compound & space group & system & theory & remark & ZPE-uncorrected E_bind(C_i–vacancy) with attraction taken as positive [eV] & E_b(C–vacancy) for interstitial C (positive = bound, incl. r²SCAN ZPE) [eV] \\
\hline
rhodium silicide (RhSi) & #62 & carbon trapped by the silicon vacancy, C next to 5 Rh & r2SCAN+rVV10 on rescaled r2SCAN geometries & not checked against measurements & 2.23 & 2.28 \\